Task: estimate the r2SCAN meta-GGA result for Rb2LiAsF6 (space group Fm-3m) ([001] axis strained uniaxially by -3.6%).
Answer: atomic volume 14 Å^3/atom

Task: estimate the DFT (PBEsol) result for NbVN2 (space group Pmm2) (+0.5% uniaxial strain along [010]).
Answer: atomic volume 10 Å^3/atom